Relaxed structures from a DFT study of these cases:
- solid Li2Pb2(OtBu)6; molecular crystal
- gaseous Li2Pb2(OtBu)6

They can include metastable forms, forms that only their symmetry keeps from distorting, and reference structures, such as a clean host or a free molecule. Many lattices were held, and may come from another functional.

The crystal (LiPbC12H27O3), relaxed in rev-vdW-DF2 with the lattice free:
{"group": "P2_1/c", "cell": {"a": 9.459, "b": 18.292, "c": 9.947, "beta": 107.2}, "sites": [["C", "4e", 0.1083, 0.087, 0.5906], ["C", "4e", 0.1167, 0.6655, 0.267], ["C", "4e", 0.1404, 0.6815, 0.5242], ["C", "4e", 0.1821, 0.1861, 0.7733], ["C", "4e", 0.2252, 0.6682, 0.4163], ["C", "4e", 0.2384, 0.1224, 0.7025], ["C", "4e", 0.3012, 0.1276, 0.1996], ["C", "4e", 0.311, 0.5017, 0.788], ["C", "4e", 0.3376, 0.7302, 0.4266], ["C", "4e", 0.3521, 0.1513, 0.6329], ["C", "4e", 0.3889, 0.0558, 0.2221], ["C", "4e", 0.4549, 0.5701, 0.1803], ["H", "4e", 0.0221, 0.0684, 0.6374], ["H", "4e", 0.0324, 0.6226, 0.2594], ["H", "4e", 0.0558, 0.1259, 0.506], ["H", "4e", 0.0578, 0.7177, 0.2374], ["H", "4e", 0.0599, 0.6371, 0.5192], ["H", "4e", 0.0791, 0.7337, 0.505], ["H", "4e", 0.0967, 0.1671, 0.8207], ["H", "4e", 0.1333, 0.2297, 0.6973], ["H", "4e", 0.1466, 0.0393, 0.5434], ["H", "4e", 0.1764, 0.653, 0.19], ["H", "4e", 0.1863, 0.1196, 0.132], ["H", "4e", 0.1953, 0.5103, 0.7223], ["H", "4e", 0.218, 0.6826, 0.6315], ["H", "4e", 0.2742, 0.2097, 0.8576], ["H", "4e", 0.2825, 0.7159, 0.9073], ["H", "4e", 0.2952, 0.1504, 0.3004], ["H", "4e", 0.3035, 0.1937, 0.5537], ["H", "4e", 0.3076, 0.0153, 0.3933], ["H", "4e", 0.3544, 0.1683, 0.1485], ["H", "4e", 0.3691, 0.5545, 0.7977], ["H", "4e", 0.389, 0.5196, 0.1654], ["H", "4e", 0.3932, 0.1065, 0.5806], ["H", "4e", 0.3986, 0.722, 0.3491], ["H", "4e", 0.3997, 0.6106, 0.229], ["H", "4e", 0.4182, 0.7311, 0.5327], ["H", "4e", 0.4474, 0.1755, 0.7129], ["H", "4e", 0.4591, 0.5909, 0.0775], ["Li", "4e", 0.4979, 0.5662, 0.5511], ["O", "4e", 0.3054, 0.6012, 0.4474], ["O", "4e", 0.3117, 0.0698, 0.8057], ["O", "4e", 0.4001, 0.0293, 0.0894], ["Pb", "4e", 0.1844, 0.0061, 0.925]]}

A free molecule (24 C, 54 H, 2 Li, 6 O and 2 Pb atoms), relaxed in rev-vdW-DF2:
88
pbc="F F F"
H 2.129 -1.866 3.821
H 3.531 -2.962 3.655
H 1.937 -3.464 3.045
H 4.099 -0.309 1.013
H 4.862 -1.136 2.4
H 3.472 -0.045 2.665
H 2.874 -3.869 0.722
H 4.506 -3.398 1.261
H 3.746 -2.566 -0.129
H 1.854 3.273 -3.297
H 3.295 2.618 -4.109
H 1.78 1.669 -4.081
H 3.075 -0.285 -3.101
H 4.59 0.66 -3.03
H 3.939 -0.096 -1.549
H 3.968 2.177 -0.386
H 3.125 3.567 -1.122
H 4.616 2.938 -1.869
H -1.854 -3.273 3.297
H -3.295 -2.618 4.109
H -1.78 -1.669 4.081
H -3.075 0.285 3.101
H -4.59 -0.66 3.03
H -3.939 0.096 1.549
H -3.968 -2.177 0.386
H -3.125 -3.567 1.122
H -4.616 -2.938 1.869
H -2.129 1.866 -3.821
H -3.531 2.962 -3.654
H -1.937 3.464 -3.045
H -4.099 0.309 -1.013
H -4.862 1.136 -2.4
H -3.472 0.045 -2.665
H -2.874 3.869 -0.722
H -4.506 3.398 -1.261
H -3.746 2.566 0.129
H 1.9 -2.262 -2.307
H 0.932 -3.241 -3.448
H 0.97 -3.668 -1.722
H -1.095 -0.098 -3.033
H -0.343 -1.199 -4.239
H 0.669 -0.187 -3.151
H -1.551 -3.541 -1.554
H -2.406 -2.045 -2.02
H -1.699 -3.109 -3.273
H -1.9 2.262 2.307
H -0.932 3.241 3.448
H -0.97 3.668 1.722
H 1.095 0.098 3.033
H 0.343 1.199 4.239
H -0.669 0.187 3.151
H 1.551 3.541 1.554
H 2.406 2.045 2.02
H 1.699 3.109 3.273
O 1.733 -1.442 1.207
O 1.694 1.269 -1.435
O -1.694 -1.269 1.435
O -1.733 1.442 -1.207
Pb -0.08 -2.73 0.862
Pb 0.08 2.73 -0.862
C 2.615 -2.6 3.16
C 3.9 -0.795 1.983
C 3.554 -3.012 0.86
C 2.421 2.347 -3.496
C 3.663 0.414 -2.487
C 3.692 2.647 -1.343
C -2.421 -2.347 3.496
C -3.663 -0.414 2.487
C -3.692 -2.647 1.343
C -2.615 2.6 -3.16
C -3.9 0.795 -1.983
C -3.554 3.012 -0.86
C 0.96 -2.82 -2.43
C -0.254 -0.778 -3.224
C -1.55 -2.694 -2.263
C -0.96 2.82 2.43
C 0.254 0.778 3.224
C 1.55 2.694 2.263
C 2.925 -1.966 1.795
C 2.843 1.675 -2.18
C -2.843 -1.675 2.18
C -2.925 1.966 -1.795
C -0.24 -1.895 -2.176
C 0.24 1.895 2.176
O -0.123 -1.3 -0.87
O 0.123 1.3 0.87
Li 1.309 -0.066 -0.087
Li -1.309 0.066 0.087
